Simulation summary

DFT (r2SCAN) gives Sc₂SbTe [#166] a ρ of 5.51 g/cm³, an E_compound − E_competing phases of 34 meV/atom, a crystal binding energy relative to isolated atoms of 4.44 eV atom⁻¹ and a density of states at the Fermi level of 0.53 per eV per atom. r2SCAN+rVV10 gives GaAsHBr [#156] a ρ of 4.16 g/cm³ and a crystal binding energy relative to isolated atoms of 2.91 eV atom⁻¹. DFT (r2SCAN) gives CdO2 [Pnnm] a ρ of 6.30 g/cm³, an E_compound − E_competing phases of 194 meV/atom and a crystal binding energy relative to isolated atoms of 2.90 eV atom⁻¹. DFT (r2SCAN) predicts that LaGe₃Sb₃Se₉S₃ [#161] has a ρ of 5.07 g/cm³, an E_compound − E_competing phases of 52 meV/atom and a crystal binding energy relative to isolated atoms of 3.45 eV atom⁻¹. DFT (r2SCAN) predicts that CaZnO2 [R-3m] has a ρ of 3.59 g/cm³, an E_compound − E_competing phases of 170 meV/atom and a crystal binding energy relative to isolated atoms of 4.57 eV atom⁻¹. DFT (r2SCAN) gives Ba₄Si₄O₁₁ [#4] a ρ of 4.40 g/cm³, an E_compound − E_competing phases of 56 meV/atom and a crystal binding energy relative to isolated atoms of 6.16 eV atom⁻¹. DFT (PBEsol) predicts that Ga₂GeSi₅As₂ [#166] has a ρ of 3.90 g/cm³, an E_compound − E_competing phases of 41 meV/atom and a density of states at the Fermi level of 0.00 per eV per atom. r2SCAN+rVV10 predicts that diindium pentatelluride(I) has a ρ of 5.87 g/cm³, an E_compound − E_competing phases of -6 meV/atom and a crystal binding energy relative to isolated atoms of 2.85 eV atom⁻¹. r2SCAN+rVV10 gives Pb₇Sb₂F₂₀ [#2] a ρ of 7.26 g/cm³, an E_compound − E_competing phases of 34 meV/atom and a crystal binding energy relative to isolated atoms of 4.10 eV atom⁻¹. DFT (PBEsol) predicts that LiCa2C6S2 [R3m] has a ρ of 2.34 g/cm³, an E_compound − E_competing phases of 55 meV/atom and a density of states at the Fermi level of 0.16 per eV per atom. DFT (r2SCAN) gives K₆Ta₃Nb₃O₁₂(BO₃)₄ [#189] a ρ of 4.69 g/cm³ and a crystal binding energy relative to isolated atoms of 6.34 eV atom⁻¹. DFT (r2SCAN) gives VMn5Al2Si10 [C2] a ρ of 5.17 g/cm³ and a crystal binding energy relative to isolated atoms of 4.39 eV atom⁻¹. DFT (r2SCAN) predicts that BeSiPON₃ [#11] has a ρ of 3.16 g/cm³, an E_compound − E_competing phases of 59 meV/atom and a crystal binding energy relative to isolated atoms of 5.60 eV atom⁻¹. r2SCAN+rVV10 predicts that K3NaMg2Si2O8 [Pca21] has a ρ of 2.82 g/cm³, an E_compound − E_competing phases of 5 meV/atom and a crystal binding energy relative to isolated atoms of 5.20 eV atom⁻¹. DFT (r2SCAN) predicts that Mg₂Zr₆N₇H [#225] has a ρ of 6.17 g/cm³, an E_compound − E_competing phases of 64 meV/atom, a crystal binding energy relative to isolated atoms of 6.19 eV atom⁻¹ and a density of states at the Fermi level of 0.26 per eV per atom. DFT (r2SCAN) predicts that Be₃Al₅B₄ [#215] has a ρ of 2.63 g/cm³, an E_compound − E_competing phases of 109 meV/atom, a crystal binding energy relative to isolated atoms of 4.48 eV atom⁻¹ and a density of states at the Fermi level of 0.16 per eV per atom. DFT (r2SCAN) predicts that Ca3La3In2 [R-3m] has a ρ of 4.81 g/cm³, an E_compound − E_competing phases of 107 meV/atom, a crystal binding energy relative to isolated atoms of 3.17 eV atom⁻¹ and a density of states at the Fermi level of 0.58 per eV per atom. DFT-LDA predicts that Rb₂BaCu [#164] has a ρ of 3.02 g/cm³, an E_compound − E_competing phases of 19 meV/atom and a density of states at the Fermi level of 0.76 per eV per atom. DFT (r2SCAN) gives Al₄CON₂ [#121] a ρ of 3.16 g/cm³, an E_compound − E_competing phases of 73 meV/atom and a crystal binding energy relative to isolated atoms of 5.80 eV atom⁻¹. DFT (r2SCAN) gives Er2O2S [P-3m1] a ρ of 8.39 g/cm³ and an E_compound − E_competing phases of -108 meV/atom. Experiment gives Er2O2S (P-3m1) a density of 8.16 g/cm³ (X-ray). DFT (r2SCAN) predicts that LiNi₃B₂ [#180] has a ρ of 5.97 g/cm³, an E_compound − E_competing phases of -41 meV/atom, a crystal binding energy relative to isolated atoms of 5.00 eV atom⁻¹ and a density of states at the Fermi level of 0.23 per eV per atom. DFT (r2SCAN) gives AlSi3C3N [P3m1] (no spin) a ρ of 3.23 g/cm³ and a crystal binding energy relative to isolated atoms of 6.26 eV atom⁻¹. DFT (r2SCAN) gives LaScGaN3 [Cc] a ρ of 5.37 g/cm³, an E_compound − E_competing phases of 158 meV/atom and a crystal binding energy relative to isolated atoms of 5.50 eV atom⁻¹. DFT (r2SCAN) gives NiPdO₃ [#148] a ρ of 6.95 g/cm³, an E_compound − E_competing phases of 1 meV/atom and a crystal binding energy relative to isolated atoms of 4.26 eV atom⁻¹.